Simulation summary

When PbSiSn2 (R3m, No. 160) is calculated with DFT-PBEsol, the calculated density is 6.106 g/cm^3, the average nearest-neighbor distance ⟨dNN⟩ is 2.677 Å, the lattice parameter a is 4.462 Å, the c-axis lattice parameter is 22.37 Å and the mean Sn–neighbor distance (4 nearest neighbors) is 2.759 Å.
We ran DFT-PBEsol on HgGeO3 (R-3c, No. 167) and found that its calculated density is 9.918 g/cm^3, its average nearest-neighbor distance ⟨dNN⟩ is 1.994 Å, its lattice parameter a is 5.320 Å, its c-axis lattice parameter is 13.16 Å and its mean Ge–neighbor distance (6 nearest neighbors) is 1.937 Å.
When LaCeBr6 (P-6) is calculated with DFT-PBE, the calculated density is 4.914 g/cm^3, the average nearest-neighbor distance ⟨dNN⟩ is 3.075 Å, the lattice parameter a is 8.181 Å, the c-axis lattice parameter is 4.422 Å and the mean Br–neighbor distance (11 nearest neighbors) is 3.506 Å.
We ran PBE+D3(BJ) on HfSeS (P-3m1, No. 164) (superlattice period 4 + 4) and found that its calculated density is 7.013 g/cm^3, its average nearest-neighbor distance ⟨dNN⟩ is 2.605 Å, its lattice parameter a is 3.661 Å, its c-axis lattice parameter is 23.63 Å, its mean Se–neighbor distance (3 nearest neighbors) is 2.657 Å and its mean S–neighbor distance (3 nearest neighbors) is 2.553 Å.
We ran DFT-PBE on zinc-blende gallium arsenide and found that its calculated density is 5.008 g/cm^3, its average nearest-neighbor distance ⟨dNN⟩ is 2.497 Å, its lattice parameter a is 5.768 Å and its mean As–neighbor distance (4 nearest neighbors) is 2.497 Å. Experiment gives GaAs (F-43m) a density of 5.31 g/cm³ (crystalline) and a = 5.654 Å (zinc blende, 300 K).
When InAlTi4N2 (P-6m2, No. 187) (superlattice period 1 + 1) is calculated with DFT (r2SCAN), the calculated density is 5.464 g/cm^3, the average nearest-neighbor distance ⟨dNN⟩ is 2.290 Å, the lattice parameter a is 3.028 Å, the c-axis lattice parameter is 13.83 Å, the mean In–neighbor distance (12 nearest neighbors) is 3.000 Å and the mean Al–neighbor distance (12 nearest neighbors) is 2.926 Å.
When W2Nb (Fmmm, No. 69) is calculated with DFT-PBEsol, the calculated density is 15.75 g/cm^3, the average nearest-neighbor distance ⟨dNN⟩ is 2.725 Å, the lattice parameter a is 3.178 Å, the unit cell dimension b is 4.507 Å, the c-axis lattice parameter is 13.56 Å and the mean Nb–neighbor distance (8 nearest neighbors) is 2.774 Å.
We ran DFT-PBEsol on SnFe3Mn3Ge (P3m1, No. 156) (superlattice period 2 + 2) and found that its calculated density is 8.824 g/cm^3, its average nearest-neighbor distance ⟨dNN⟩ is 2.470 Å, its lattice parameter a is 5.241 Å, its c-axis lattice parameter is 8.287 Å, its mean Ge–neighbor distance (12 nearest neighbors) is 2.600 Å and its mean Sn–neighbor distance (12 nearest neighbors) is 2.649 Å.
When SnZn2Ru4Ge (P4/mmm, No. 123) (superlattice period 1 + 1) is calculated with DFT (r2SCAN), the calculated density is 10.61 g/cm^3, the average nearest-neighbor distance ⟨dNN⟩ is 2.620 Å, the lattice parameter a is 3.063 Å, the c-axis lattice parameter is 12.12 Å, the mean Ge–neighbor distance (8 nearest neighbors) is 2.579 Å and the mean Sn–neighbor distance (8 nearest neighbors) is 2.710 Å.
We ran DFT-PBEsol on AgNaO (P4/mmm, No. 123) (superlattice period 2 + 2) and found that its calculated density is 5.578 g/cm^3, its average nearest-neighbor distance ⟨dNN⟩ is 2.388 Å, its lattice parameter a is 3.924 Å, its c-axis lattice parameter is 11.36 Å, its mean Na–neighbor distance (4 nearest neighbors) is 2.371 Å and its mean Ag–neighbor distance (4 nearest neighbors) is 2.476 Å.
When Ti2ZrHfSi2Ge2 (Pm, No. 6) (superlattice period 1 + 1) is calculated with DFT (r2SCAN), the calculated density is 7.081 g/cm^3, the average nearest-neighbor distance ⟨dNN⟩ is 2.574 Å, the lattice parameter a is 5.196 Å, the unit cell dimension b is 3.752 Å, the c-axis lattice parameter is 6.818 Å and the β angle of the conventional unit cell is 90.12 degrees.
We ran DFT-PBEsol on PtNi6CuFe2Y2 (P-6m2, No. 187) (superlattice period 2 + 2) and found that its calculated density is 8.963 g/cm^3, its average nearest-neighbor distance ⟨dNN⟩ is 2.481 Å, its lattice parameter a is 4.932 Å, its c-axis lattice parameter is 15.83 Å, its mean Pt–neighbor distance (6 nearest neighbors) is 2.501 Å and its mean Cu–neighbor distance (6 nearest neighbors) is 2.402 Å.
When InGaScN3 (Pm, No. 6) (superlattice period 1 + 1) is calculated with DFT-PBEsol, the calculated density is 5.500 g/cm^3, the average nearest-neighbor distance ⟨dNN⟩ is 2.020 Å, the lattice parameter a is 5.895 Å, the unit cell dimension b is 3.378 Å, the c-axis lattice parameter is 8.233 Å and the β angle of the conventional unit cell is 90.04 degrees.
When ZnPdTiHf (P4mm, No. 99) (superlattice period 1 + 1) is calculated with DFT-PBEsol, the calculated density is 10.16 g/cm^3, the average nearest-neighbor distance ⟨dNN⟩ is 2.728 Å, the lattice parameter a is 3.235 Å, the c-axis lattice parameter is 6.220 Å, the mean Ti–neighbor distance (14 nearest neighbors) is 2.907 Å and the mean Hf–neighbor distance (14 nearest neighbors) is 2.994 Å.
When Na2Cs2TeS (P4mm, No. 99) (superlattice period 1 + 1) is calculated with DFT-PBE, the calculated density is 3.607 g/cm^3, the average nearest-neighbor distance ⟨dNN⟩ is 3.229 Å, the lattice parameter a is 5.085 Å, the c-axis lattice parameter is 8.393 Å, the mean Te–neighbor distance (4 nearest neighbors) is 3.136 Å and the mean S–neighbor distance (4 nearest neighbors) is 2.947 Å.
When WCrN2 (P63/mmc) is calculated with DFT-PBEsol, the calculated density is 12.06 g/cm^3, the average nearest-neighbor distance ⟨dNN⟩ is 2.086 Å, the lattice parameter a is 2.803 Å, the c-axis lattice parameter is 10.68 Å and the mean Cr–neighbor distance (6 nearest neighbors) is 2.074 Å.
When SnZrSe2S2 (P2/m, No. 10) (superlattice period 2 + 2) is calculated with PBE+D3(BJ), the calculated density is 5.027 g/cm^3, the average nearest-neighbor distance ⟨dNN⟩ is 2.627 Å, the lattice parameter a is 6.558 Å, the unit cell dimension b is 3.684 Å, the c-axis lattice parameter is 11.82 Å and the β angle of the conventional unit cell is 91.62 degrees.
When Ru6ScZrC2 (P4/mmm, No. 123) (superlattice period 1 + 1) is calculated with DFT-PBE, the calculated density is 9.354 g/cm^3, the average nearest-neighbor distance ⟨dNN⟩ is 2.206 Å, the lattice parameter a is 4.082 Å, the c-axis lattice parameter is 8.168 Å, the mean Zr–neighbor distance (12 nearest neighbors) is 2.877 Å and the mean Sc–neighbor distance (12 nearest neighbors) is 2.897 Å.
We ran DFT-PBEsol on Zr3Hf3C2N2 (R3, No. 146) (superlattice period 2 + 2) and found that its calculated density is 10.03 g/cm^3, its average nearest-neighbor distance ⟨dNN⟩ is 2.254 Å, its lattice parameter a is 5.613 Å, its c-axis lattice parameter is 31.35 Å, its mean Zr–neighbor distance (4 nearest neighbors) is 2.287 Å and its mean Hf–neighbor distance (4 nearest neighbors) is 2.261 Å.
When NiCoRhRu (Pc, No. 7) (superlattice period 2 + 2) is calculated with DFT-PBEsol, the calculated density is 11.03 g/cm^3, the average nearest-neighbor distance ⟨dNN⟩ is 2.480 Å, the lattice parameter a is 8.144 Å, the unit cell dimension b is 5.239 Å, the c-axis lattice parameter is 4.540 Å and the β angle of the conventional unit cell is 90.01 degrees.
When InGaAl2N4 (Pm) (1 + 1 superlattice) is calculated with DFT-PBE, the calculated density is 5.032 g/cm^3, the average nearest-neighbor distance ⟨dNN⟩ is 1.936 Å, the lattice parameter a is 5.266 Å, the unit cell dimension b is 3.246 Å, the c-axis lattice parameter is 5.687 Å and the β angle of the conventional unit cell is 90.18 degrees.
We ran DFT (r2SCAN) on Cs2Cd2Br3Cl3 (R-3m) (2 + 2 superlattice) and found that its calculated density is 4.401 g/cm^3, its average nearest-neighbor distance ⟨dNN⟩ is 2.906 Å, its lattice parameter a is 7.646 Å, its c-axis lattice parameter is 37.41 Å, its mean Cl–neighbor distance (2 nearest neighbors) is 2.648 Å and its mean Br–neighbor distance (2 nearest neighbors) is 2.759 Å.
When SnGeS2Se2 (P3m1, No. 156) (superlattice period 2 + 2) is calculated with PBE+D3(BJ), the calculated density is 5.118 g/cm^3, the average nearest-neighbor distance ⟨dNN⟩ is 2.568 Å, the lattice parameter a is 3.639 Å, the c-axis lattice parameter is 23.39 Å, the mean Sn–neighbor distance (6 nearest neighbors) is 2.627 Å and the mean Ge–neighbor distance (6 nearest neighbors) is 2.536 Å.
We ran DFT-PBEsol on NiCoCrTiSb2 (R3m, No. 160) (superlattice period 2 + 2) and found that its calculated density is 7.760 g/cm^3, its average nearest-neighbor distance ⟨dNN⟩ is 2.484 Å, its lattice parameter a is 4.127 Å, its c-axis lattice parameter is 40.13 Å, its mean Co–neighbor distance (8 nearest neighbors) is 2.509 Å and its mean Ni–neighbor distance (8 nearest neighbors) is 2.535 Å.